DFT results

According to r2SCAN+rVV10, HfO$_2$ (polar orthorhombic, No. 29) doped with Si and Sn on 6.25% and 6.25% of the cation sites respectively (zero stress, single Hf$_{28}$Si$_2$Sn$_2$O$_{64}$ SQS, single domain, axis 1 ∥ long axis, axis 3 ∥ P (fluorite reference)) (remark: not checked against measurements; the polar phase is strongly distorted; uncertain, as one strain is very soft) has a piezoelectric strain constant d$_{33}$ of -8.8 pm/V, a piezoelectric strain constant d$_{31}$ of -16.2 pm/V, a piezoelectric strain constant d$_{32}$ of 3.1 pm/V, a piezoelectric strain constant d$_{15}$ of -21.2 pm/V and a piezoelectric strain constant d$_{24}$ of 9.4 pm/V.

At the HSE06 hybrid DFT level, iron at the titanium position in rutile TiO$_2$ in No. 136 (charge -1, spin 5/2, about D2h symmetry, nucleus: O with 3 Ti at 1.95 to 1.98 Å, 4.52 Å from the atom with the most spin, mean of 2 alike) shows an a$_{iso}$(¹⁷O) of -0.23 MHz, a ¹⁷O anisotropic HFCC A$_{aniso}$ (A∥ = A$_{iso}$ + 2A_aniso) of -0.17 MHz, a C$_Q$(¹⁷O) of 1.65 MHz, an EFG asymmetry parameter η of 0.77, a Voronoi spin population of the atom of 0.003 electrons and a PAW-sphere p spin population of the atom of 0.001 electrons.

According to harmonic transition-state theory on optB88-vdW//rev-vdW-DF2, the dissociation of adsorbed N$_2$O into adsorbed NO and N on CO-precovered Ru(0001) (9.8 CO per nm²) (surface cell area 1.02 nm²) (remark: the same calculation in rev-vdW-DF2 missed its lab check on clean surfaces' barriers; the barrier may be too high, as the path starts above the reactants' lowest state) has a decadic logarithm of the forward rate coefficient in s⁻¹ at 200 °C of 9.1, a decadic logarithm of the forward rate coefficient in s⁻¹ at 300 °C of 9.6, a decadic logarithm of the forward rate coefficient in s⁻¹ at 400 °C of 9.9, a log10 k$_b$ (s⁻¹ per site, unit coverages) at 300 °C of -4.3 and a log₁₀ of the reaction probability per gas-surface collision at 300 °C, without blocking by the layer of 0.0.

According to DFT (PBEsol), the band of the O-H stretch of weakly hydrogen-bonded OH bonded to Si (4 modes per cell) at the reacting site before the step O-MoOCl3* + H → O-MoOCl2* + HCl (earlier: MoOCl4 binds at O-H and loses Cl as HCl) on α-cristobalite SiO$_2$(101) slab bearing 4.9 single silanols (≡Si-OH) per square nanometer of surface (cell area 1.6 nm²) (remark: such values missed their lab check in r2SCAN+rVV10) has an intensity-weighted centroid of the harmonic frequencies of 3584 cm-1.

At the r2SCAN meta-GGA level, iridium at the tantalum position in N5 Ta3 in No. 63 (occupying 8f with 6 N neighbours at an average 2.09 Å) (remark: the spin is unsure) shows a local magnetic moment on the Ir atom in charge state +5, within its PAW sphere of 0.45 μ_B, a local magnetic moment on the Ir atom in charge state +4, within its PAW sphere of 0.90 μ_B, a local magnetic moment on the Ir atom in charge state +3, within its PAW sphere of 0.50 μ_B and a local magnetic moment on the Ir atom in charge state -1, within its PAW sphere of 0.57 μ_B.

According to HSE06 on r2SCAN geometries, an In atom (bonded to 5 O; to 6 O without the defect; 2.34 Å from the defect) at an O vacancy (charge +2; the missing O was bonded to 2 In and 2 Zn; nearest metals Zn at 2.1 Å, In at 2.3 Å, Zn at 2.5 Å, In at 3.0 Å and In at 3.6 Å) in amorphous In-Zn oxide (In:Zn = 1:1) (remark: such values missed their lab check, which had only other elements; a learned potential made the glass; includes a lasting rearrangement of the glass) has a ¹¹⁵In quadrupolar coupling constant C_Q of 312 MHz.

According to PBE0-D3(BJ)//ωB97X-D3(BJ), gaseous Mo(OH)3Cl (remark: the singlet is spin-contaminated, so the true gap may be twice this) has an E$_S$ − E$_T$ of 38.2 kJ/mol.

At the PBEsol on HSE06 geometries level, a complex of antisite oxygen on the nitrogen sublattice and carbon at the nitrogen position in N2 O1 Si2 in No. 36 (charge +1, spin 1/2, about C1 symmetry, nucleus: Si with 1 O at 1.62 Å, 2 N at 1.71 to 1.73 Å and 1 C at 1.82 Å, 1.82 Å from the atom with the most spin) (remark: the isotropic part lacks core polarization) shows a ²⁹Si isotropic hf coupling (A$_{xx}$ + A$_{yy}$ + A$_{zz}$)/3 of 29.5 MHz and a ²⁹Si dipolar hyperfine coupling T (A∥ = a$_{iso}$ + 2T) of -0.82 MHz.

At the r2SCAN+rVV10 level, the reaction PCl3(g) → PCl2* + Cl* (dissociative adsorption; PCl2 goes to the Ge adatom and Cl to the Ge rest atom) at an adatom and the nearest rest atom (bare Ge and bare Ge) on clean (111) surface of germanium in its 2×2 adatom reconstruction (1.66 nm² surface cell) shows a ZPE shift of the forward reaction barrier, from the adsorbed state of 0.00 eV, a ZPE(TS) − ZPE(separated reactants) of 0.01 eV, a ZPE shift of the initial-state adsorption energy (before reaction) of 0.01 eV and a change in the product's energy relative to the separated reactants on including ZPE of 0.03 eV.

At the RPBE on rescaled r2SCAN geometries level, a free-standing [001] NW (diameter 0.93 nm) of Si2 Zr1 in No. 63 (Zr$_5$Si$_{10}$ per period, 15 atoms in total) (remark: not checked against measurements; partly reconstructed from the ideal cut) shows an energy per atom relative to the bulk crystal at 0 K of 0.781 eV/atom and an excess energy normalized by the nominal surface area at 0 K of 1.72 J m-2.

At the HSE06 on r2SCAN geometries level, a Ga atom (neighbours O at 1.85, 1.87 and 1.91 Å; H at 1.54 Å; nearest metal Ga at 3.02 Å; 1.54 Å from the defect) at interstitial H (charge -1; as H on metal; nearest metals Ga at 1.5 Å, Ga at 2.2 Å, Ga at 2.7 Å, Ga at 2.8 Å and Ga at 2.9 Å) in amorphous Ga2O3 (remark: such values missed their lab check; a learned potential made the glass; usually not the lowest form at this charge) shows a C_Q (e²qQ/h) of ⁷¹Ga of 23.8 MHz and an EFG asymmetry parameter η of 0.82.

At the HSE06 ΔSCF on r2SCAN+rVV10 geometries level, a surface O atom (bonded to H and 2 Al, and to Al of the adsorbate; 0.1 Å above the adsorbate-free surface's top heavy atom) beside the adsorbed product of the step O-AlMe(OiPr)* + H2O → O-Al(OH)(OiPr)* + CH4 (earlier: AlMe2(OiPr) monomer binds at O-H and loses Me as CH4) on hydroxylated α-Al$_2$O$_3$(0001) surface with 15.3 bridging OH groups per nm² (coverage 0.73 × 10¹⁴ cm⁻²) (remark: its lab check passed, but had no case like this; the product may have lower forms) shows an O 1s binding energy (referenced to the vacuum level of the adsorbate-free surface, calibrated to one measured line) of 536.75 eV and an O 1s core-level shift with respect to the substrate line of 2.60 eV.